HfSiTe [P4/nmm]
functional: WC
density of states within about 0.2 eV of the Fermi level: 0.192 states/eV per atom

TiPtAl [P63/mmc]
functional: HSE06 hybrid DFT
density of states within about 0.2 eV of the Fermi level: 0.384 states/eV per atom